Rb2AgPS4 in P-1, (001) surface, 10.1 Å film
functional: hybrid DFT (HSE06)
avg. NN distance r_NN: 2.430 Å
vertical distance between the film's topmost and bottommost nuclei: 8.310 Å
separation of the closest pair of atoms: 2.016 Å

Zn2SnGeAs4 in I-4, (100) surface, 5.7 Å film
functional: DFT (PBEsol)
computed direct band gap: 0.182 eV

Zr6RuTeSe in P-6
functional: AM05
density of states N(E) averaged over approximately E_F ± 0.4 eV: 0.799 states/eV per atom
ΔH_mix relative to Zr₆RuTe₂ (P6̄2m) and Zr₆RuSe₂ (P6̄2m): -0.639 meV per atom

Mn3WO6 in R3, Ag substituting for Mn (site 2 of 3), 1 in 12
functional: DFT (r2SCAN)
a: 5.283 Å
cell length c: 14.24 Å
average bond length at the dopant site (6 nearest neighbors): 2.402 Å
per-atom volume change ΔV/V_0: 1.480 %

tetragonal cerium dicarbide(110) surface, 7.9-Å-thick slab
functional: MS1
remark: doubtful: it includes the strain energy of another functional's geometry
specific surface energy: 0.7 J m-2

CaScAu₄(101) surface in P4/mmm, No. 123, 13.3-Å-thick slab
functional: SevenNet-l3i5 (machine-learned potential)
specific surface energy: 0.9 J m-2

RuPtO4 in P21/c, neutral O vacancy (next to 2 Pt and 1 Ru), 24-atom cell
functional: hybrid DFT (HSE06)
density of states N(E) averaged over approximately E_F ± 0.4 eV: 0.135 states/eV per atom

Nb2RhAl3 in P63/mmc
functional: hybrid DFT (HSE06)
atomic volume: 15 Å3/atom

NbW₂Mo₄(100) surface in I4mm, No. 107, 6.3-Å-thick slab
functional: DFT (PBEsol)
remark: doubtful: the cells may differ in a second way, such as a distortion that only some of them made, so their differences needn't come from the stated change
density of states N(E) averaged over approximately E_F ± 0.2 eV: 1.051 states/eV per atom

Cd6SSe4Te in C2
functional: hybrid DFT (HSE06)
separation of the closest pair of atoms: 2.569 Å

ordered Sn₀.₁Ge₀.₃Si₀.₆ in R3m, No. 160, Si-site As (As_Si) (site 6 of 6), 1-in-42 replacement
functional: DFT (r2SCAN)
remark: doubtful
substitutional energy: 0.5 eV

La₆NO₅(010) surface in C2/m, No. 12, 10.9-Å-thick slab
functional: r²SCAN+rVV10
computed band gap: 0.0 eV

ordered Sc₀.₆₂₅Al₀.₃₇₅N in P2/m, No. 10, Al-site Hg (Hg_Al) (site 1 of 2), 1-in-6 replacement
functional: hybrid DFT (HSE06)
computed maximum gap around the Fermi energy: 0.547 eV
computed electronic gap between occupied and empty levels: 0.000 eV

ordered InP₀.₆Sb₀.₄ in Imm2, No. 44
functional: ωB97X
remark: doubtful: the run may have ended in a false, metastable or unconverged electronic or spin state
computed band gap: 4.0 eV

Ca₃Sn(0001) surface in P6₃/mmc, No. 194, 11.1-Å-thick slab
functional: hybrid DFT (HSE06)
work function φ: 3.1 eV

Pd3CuZn in Cmcm, neutral Zn vacancy, 30-atom cell, from the pure elements
functional: DFT (r2SCAN)
E_f: 2.5 eV

ordered Hf₀.₂₅Zr₀.₅Ti₀.₂₅N(010) surface in C2/m, No. 12, 4.7-Å-thick slab
functional: DFT (r2SCAN)
density of states N(E) averaged over approximately E_F ± 0.2 eV: 0.596 states/eV per atom

Ru₂AuAl₃(110) surface in P4/mmm, No. 123, 6.5-Å-thick slab
functional: DFT (r2SCAN)
specific surface energy: 1.9 J m-2

ordered In₀.₆Ga₀.₄P₀.₄Sb₀.₆(112̄0) surface in R3m, No. 160, 4.3-Å-thick slab
functional: hybrid DFT (HSE06)
computed direct band gap: 2.110 eV

Nb2Ir2GaSb in I-42d
functional: PBE0
Voigt–Reuss–Hill shear modulus: 86.50 GPa
modulus of elasticity (Hill average): 226.9 GPa
single-crystal elastic constant C11: 300.0 GPa
single-crystal elastic constant C12: 152.5 GPa
single-crystal elastic constant C13: 151.9 GPa
single-crystal elastic constant C33: 295.7 GPa

Li₂MnF₅ in C2/c, No. 15
functional: TM
maximum local spin moment: 3.640 μB

Nb₃Fe₇CoAl in P3m1, No. 156
functional: MS-B86bl
remark: not the ground state
density of states N(E) averaged over approximately E_F ± 0.4 eV: 0.942 states/eV per atom
DOS spin polarization near E_F: -3.06 %
maximum local spin moment: 2.045 μB

Ti₂CrZn(110) surface in P4/mmm, No. 123, 10.8-Å-thick slab
functional: hybrid DFT (HSE06)
work function φ: 4.4 eV

ScGaAl₂O₆(101̄0) surface in P3̄m1, No. 164, 10.9-Å-thick slab
functional: hybrid DFT (HSE06)
computed band gap: 4.0 eV

ZrAsS in Immm, No. 71
functional: DFT (r2SCAN)
density of states N(E) averaged over approximately E_F ± 0.2 eV: 0.181 states/eV per atom

In2Ga2P3As in P1, Cd substituting for Ga (site 3 of 4), 1 in 8
functional: DFT (r2SCAN)
a: 4.040 Å
lattice constant b: 7.028 Å
cell length c: 14.05 Å
average bond length at the dopant site (4 nearest neighbors): 2.548 Å
per-atom volume change ΔV/V_0: 1.194 %

ScTi₂NbC₄ in Imma, No. 74
functional: hybrid DFT (HSE06)
atomic volume: 11 Å3/atom

Pt6Ga8Ge in R-3, Fe substituting for Pt, 1 in 12
functional: hybrid DFT (HSE06)
density of states N(E) averaged over approximately E_F ± 0.4 eV: 0.201 states/eV per atom

TiSn₃S₈ in P2/m, No. 10
functional: PET-OMAD-S+D3(BJ) (machine-learned potential)
remark: doubtful: it relaxed to a cell whose proportions differ from the given one's by over 8%
lowest optical phonon frequency at Γ (imaginary shown as negative): 32.62 cm^-1

W₂Mo₅CrN₈ in P3m1, No. 156, N-site C (C_N) (site 5 of 8), x_C = 12.5%
functional: DFT (PBEsol)
density of states N(E) averaged over approximately E_F ± 0.4 eV: 0.436 states/eV per atom

La₄Ir₂Rh(001) surface in C2/m, No. 12, 12.6-Å-thick slab
functional: DFT (PBEsol)
density of states N(E) averaged over approximately E_F ± 0.2 eV: 0.610 states/eV per atom

Hf₂Zr₂Ni₃As₈ in P4̄m2, No. 115, As-site Si (Si_As) (site 3 of 4), x_Si = 6.25%
functional: DFT (r2SCAN)
density of states N(E) averaged over approximately E_F ± 0.4 eV: 0.445 states/eV per atom